Simulation summary

r²SCAN run on Au2AgIn in Pmmn finished: magnetic moment = 0.0 μ_B/atom
r2SCAN+rVV10 run on Sn4Se3I2 in P-3m1, #164 finished: magnetic moment = 0.0 μ_B/atom
r²SCAN run on NaScTi2O6 in Pm finished: magnetic moment = 0.0 μ_B/atom
r²SCAN run on MgPtRh2O6 in Cmmm finished: magnetic moment = 0.2 μ_B/atom
r2SCAN+rVV10 run on NH4CdCl3-type RbPbI3 finished: magnetic moment = 0.0 μ_B/atom
r2SCAN+rVV10 run on BaCdO2 in R-3m, #166 finished: magnetic moment = 0.0 μ_B/atom
r²SCAN run on TiAlSi in Cmcm, #63 finished: magnetic moment = 0.0 μ_B/atom
r²SCAN run on CaYSi4 in P6/mmm, #191 finished: magnetic moment = 0.0 μ_B/atom
HSE06 run on stannite Cu2CdSiTe4 in I-42m finished: magnetic moment = 0.0 μ_B/atom
r²SCAN run on MoSiO4 in P-1, #2 finished: magnetic moment = 0.0 μ_B/atom
r2SCAN+rVV10 run on CrTh2N3 in Immm, #71 finished: magnetic moment = 0.0 μ_B/atom
r2SCAN+rVV10 run on K3Ag3Bi2 in R-3m, #166 finished: magnetic moment = 0.0 μ_B/atom
r2SCAN+rVV10 run on PtSi4As2 in Cm, #8 finished: magnetic moment = 0.0 μ_B/atom
r²SCAN run on Tl4As2O7 in P-3m1, #164 finished: magnetic moment = 0.0 μ_B/atom
r²SCAN run on Re5RuAlSi3 in P4mm finished: magnetic moment = 0.0 μ_B/atom
r²SCAN run on CsCN3H4 in Pnma, #62 finished: magnetic moment = 0.0 μ_B/atom
r2SCAN+rVV10 run on Sc2TcAl in Fm-3m finished: magnetic moment = 0.0 μ_B/atom
r2SCAN+rVV10 run on Na3Ag3P2 in R-3m, #166 finished: magnetic moment = 0.0 μ_B/atom
r2SCAN+rVV10 run on Cs4AgSnBi2 in Pma2, #28 finished: magnetic moment = 0.0 μ_B/atom
r2SCAN+rVV10 run on NaCuSe in P63/mmc finished: magnetic moment = 0.0 μ_B/atom
PBE run on Ni2PdGa2 in P3m1 finished: magnetic moment = 0.0 μ_B/atom
HSE06 run on Ag5(PO4)Te in P4/nmm finished: magnetic moment = 0.0 μ_B/atom
r2SCAN+rVV10 run on PrAgCl4 in P3 (remark: 4f moments left out) finished: magnetic moment = 0.0 μ_B/atom
rev-vdW-DF2 run on SbI2F in Imm2 finished: magnetic moment = 0.0 μ_B/atom
r²SCAN run on Li2SmCuAs2 in P63mc (remark: 4f moments left out) finished: magnetic moment = 0.0 μ_B/atom
r²SCAN run on CsVWO6 in Ima2, #46 finished: magnetic moment = 0.0 μ_B/atom
HSE06 run on wurtzite ZnTe in P63mc finished: magnetic moment = 0.0 μ_B/atom
PBEsol run on RhSn in P63/mmc finished: magnetic moment = 0.0 μ_B/atom
r²SCAN run on Ag3O in P6_3/mcm, #193 finished: magnetic moment = 0.0 μ_B/atom
HSE06+D3 run on CuSi2I3 in P-3m1 finished: magnetic moment = 0.0 μ_B/atom
PBE run on Ca2Zr2S5 in P-3m1, #164 finished: magnetic moment = 0.0 μ_B/atom
r²SCAN run on Pr3Ta2N6 in I4/mmm (remark: 4f moments left out) finished: magnetic moment = 0.0 μ_B/atom